DFT results

Fe2CoMn2Ni (P4mm) was studied in GGA-PBEsol (remark: doubtful; without LO-TO splitting), where its top optical phonon equals 278 cm-1. Within GGA-PBEsol, ZrRh2Li (P4/mmm, No. 123) (sheared by +2.4% between the [110] and [001] axes) (remark: without LO-TO splitting) is found to have a top optical phonon of 457 cm-1.